According to r²SCAN, an added Ni atom in a-ZrSiO₄ (charge +2, mean over cells' lowest sites) (remark: a learned potential made the glass) has an atoms-in-molecules (AIM) charge on Ni of 1.31 e and a total spin magnetic moment of 2 Bohr magnetons.